Simulation summary

| crystal | space group | case | method | remark | result |
|---|---|---|---|---|---|
| ZrGeO4 | I41/a | Ho on Zr's site | r2SCAN with HSE06 band edges | further charges may be stable | luminescence band width at room temperature for capture of an electron by the defect with charge 0 0.66 eV |
| WMoFeB2 | Imm2 | (001) surface, ending in FeB2 over W | r2SCAN | - | work function 4.58 eV |
| SnGeTe₂ | R3m | neutral tin vacancy (V_Sn), Sn-rich regime | r2SCAN+rVV10 | - | unrelaxed defect formation energy 0.32 eV; total moment difference (final − initial) 0.0 μ_B |
| FeSi-type osmium monosilicide(110) surface | P2₁3 | Si-terminated, with OsSi beneath | r2SCAN | - | work function 5.35 eV |
| Y-Au-In compound YAuIn | P6̄2m | (101̄0) slab, terminated by half a plane of YAuIn, with In beneath | r2SCAN | - | work function 3.99 eV |
| lanthanum gallium oxide (La₃GaO₆) | Cmc2₁ | oxygen vacancy (V_O), Wyckoff site 8b, x = 0.16, y = 0.01, z = 0.27 | r2SCAN with HSE06 band edges | further charges may be stable | (2+/+) double donor level above the valence band 3.52 eV; (2+/+) double donor level below the conduction band 1.97 eV; (+/0) donor level above the valence band 4.64 eV; (+/0) donor level below the conduction band 0.84 eV |
| Fe-Pt compound FePt₄ | I4/m | (101) slab, Fe-terminated, with Pt beneath and, on the other side, Pt-terminated, with Pt and Pt beneath | r2SCAN | - | mean specific surface energy 1.97 J/m²; average tensile surface stress (τ_11 + τ_22)/2 1.9 N/m |
| Ag₂Al₂TeSe₃ | C2 | tellurium vacancy (V_Te) | r2SCAN+rVV10 with HSE06 band edges | - | N_unpaired (q = +2) 0.00; N_unpaired (q = 0) 0.00; N_unpaired (q = -1) 1; N_unpaired (q = -2) 0.00 |
| zinc blende SiGe | - | boron–boron complex (B_Si–B_Si), chemically ordered alloy | HSE06 | B_Si–B_Si(-2) can rearrange into a lower defect; B_Si(-1) can rearrange into a lower defect | binding energy of the complex (positive means attraction) for B_Si′ + B_Si′ ⇌ (B_Si-B_Si)′′ -0.39 eV |
| zinc blende gallium(III) antimonide | - | migration of the chlorine interstitial, singly negative | r2SCAN | - | three-dimensional migration energy 1.04 eV |
| LaYV2O8 | I-4m2 | (101) surface, ending in Y over 2 O, from the bulk band edges | r2SCAN | - | ionisation energy 6.27 eV |
| cubic barium yttrium tantalate | - | nitrogen dopant on an oxygen site (N_O) | r2SCAN with HSE06 band edges | further charges may be stable; The perfect crystal gains by a distortion that a defect or a carrier set off in another calculation, so it is probably unstable at 0 K, and these numbers are for the undistorted form | zero-phonon line (ZPL) for electron capture at q = 0 3.07 eV; d_FC (electron capture, initial charge state 0) 1.28 eV; mean energy of the phonons coupled to electron capture by a center of charge 0 48 meV; Huang–Rhys factor S (lower bound, electron capture, q = 0) 26.5; classical CC-diagram barrier to nonradiative electron trapping by a defect of charge 0 0.63 eV; E_em (radiative e⁻ capture, initial charge 0) 1.80 eV |
| calcium palladium oxide (Ca₂PdO₄) | Pbam | palladium on the calcium site (Pd_Ca) | r2SCAN with HSE06 band edges | further charges may be stable | E_ZPL (hole capture, initial charge 0) 1.37 eV; relaxation energy E_rel (hole capture, initial charge 0) 0.51 eV; average vibrational quantum for hole capture by a center of charge 0 37 meV; lower bound on the electron–phonon coupling strength (Huang–Rhys S) for hole capture at defect charge 0 13.8; classical barrier ΔE_b for non-radiative hole capture in the 0 charge state 0.36 eV; PL peak position for radiative hole capture by the 0 charge state 0.86 eV |
| Mg2ZnIn | P4/mmm | (001) surface, ending in Mg over Zn and, on the other side, ending in In over Mg | r2SCAN | - | mean specific surface energy 0.69 J/m²; average tensile surface stress (τ_11 + τ_22)/2 0.4 N/m |
| chalcopyrite silver gallium ditelluride | - | silver on the gallium site (Ag_Ga) | r2SCAN+rVV10 with HSE06 band edges | - | N_unpaired (q = -1) 1; N_unpaired (q = -2) 0.00 |
| cadmium zinc telluride (CdZnTe₂) | P4̄m2 | (112) slab, Te-terminated, with CdZn beneath | r2SCAN+rVV10 | - | outward displacement of the outermost Te atoms relative to the slab centre 0.24 angstrom |
| L12 Pt₃In(100) surface | Pm3̄m | PtIn-terminated, with 2 Pt beneath | r2SCAN | - | work function 4.54 eV |
| orthorhombic copper zinc silicon selenide | - | neutral selenium vacancy (V_Se), under Se-rich growth conditions, 2a site at x = 0, y = 0.68, z = 0.35 | r2SCAN | - | unrelaxed defect formation energy 3.72 eV; total moment difference (final − initial) 0.0 μ_B |
| CdSiAsP | I2₁2₁2₁ | neutral phosphorus vacancy (V_P), P-rich regime | r2SCAN | - | formation energy E_f 2.87 eV |
| manganese gold nitride (Mn₃AuN) | Pm3̄m | (100) slab, MnAu-terminated, with Mn₂N beneath and, on the other side, Mn₂N-terminated, with MnAu beneath | r2SCAN | - | mean specific surface energy 1.51 J/m²; average tensile surface stress (τ_11 + τ_22)/2 1.2 N/m |
| magnesium silicon diphosphide | Pna2₁ | silicon on the magnesium site (Si_Mg), under the most favorable growth conditions for the defect | r2SCAN with HSE06 band edges | further charges may be stable | defect formation energy at the valence band maximum (q = +2) -1.26 eV; defect formation energy at the valence band maximum (q = +1) 0.03 eV; defect formation energy at the valence band maximum (q = 0) 1.67 eV |
| Cs3Re3S4I4 | Fm-3m | neutral S vacancy, S-rich | r2SCAN+rVV10 | - | unrelaxed defect formation energy 3.21 eV; total moment difference (final − initial) 0.0 μ_B |
| InAlO3 | P63/mmc | self-trapped hole | r2SCAN | - | E_trap 0.68 eV; level energy relative to the VBM (E − E_VBM) 1.80 eV; strain energy of the distorted lattice 1.12 eV; hopping barrier 0.36 eV |
| monoclinic Sr₂ScSbO₆ | - | cobalt dopant on a scandium site (Co_Sc) | r2SCAN with HSE06 band edges | further charges may be stable | N_unpaired (q = 0) 4; N_unpaired (q = -1) 3; N_unpaired (q = -2) 2 |